Simulation summary

At the r²SCAN+rVV10 level, (CO2)(TeF6) (space group P2/m, No. 10) shows a shear elastic modulus of 6.8 GPa and a Young's modulus (Y) of 17.2 GPa.
At the r²SCAN level, the (100) surface plane of orthorhombic praseodymium orthoaluminate shows a surface energy per unit area of 1.77 J m-2.
According to HSE06, RbIrO3 (space group P63/mmc, No. 194) has a calculated VBM–CBM gap of 1.36 eV.
According to r²SCAN+rVV10, Nb6Sn3C4 (space group P-31m, No. 162) has a ρ of 8.14 g/cm3, an energy relative to competing phases of 38 meV atom⁻¹, an atomization energy per atom of 6.81 eV atom⁻¹ and a density of states at the Fermi level of 0.33 per eV per atom.
According to r²SCAN, the (100) surface plane of bilayer Ruddlesden–Popper Sr3Ir2O7 (space group C2/c, No. 15) has a r2SCAN E_ads(H2O, molecular) of -0.95 eV.
According to r²SCAN, Yb3Ga2As2S2 (space group R-3m, No. 166) has an enthalpy of formation of -1.51 eV atom⁻¹.
At the DD-r²SCANH with spin-orbit coupling level, Si5O(AsO4)6 (space group R-3) shows a calculated VBM–CBM gap of 8.26 eV.
At the LDA level, TiWMn2 (space group Fm-3m, No. 225) (compare: elements) shows a V_0 (LDA) of 12.45 Å³/atom and an E_f (LDA) of -0.236 eV atom⁻¹.